Simulation summary

crystal	system	method	remark	log10 of the rate constant of crossing the barrier in s⁻¹ (from the adsorbed state, 25 °C)	log10 of the rate constant of crossing the barrier in s⁻¹ (from the adsorbed state, 250 °C)	log10 of the rate constant of crossing the barrier in s⁻¹ (from the adsorbed state, 600 °C)
methyl-capped low-cristobalite SiO₂(101) with 2.4 trimethylsiloxyl groups and 2.4 OH per nm²	etch step (*O)Si(CH3)3 + HF(g) + HF(g) → (*O)SiF(CH3)2 + CH4(g) + HF(g) (HF replacing CH3, with a second HF as the proton's relay), 1.63 nm² cell	transition-state theory on r2SCAN+rVV10	this method missed its lab check on barriers; a higher saddle may lie on the way	-19.5	-5.7	1.6